Simulation summary

Calculations on sodium lanthanum europium hydride (NaLaEuH6) (P3) with r²SCAN yield a mass density of 4.41 g/cm³, an E_hull (compound itself excluded from the hull) of 5 meV atom⁻¹ and a cohesive energy of 2.95 eV/atom. With r²SCAN, we obtain for CdSO4 (Cmcm) a computed band gap E_g of 4.02 eV.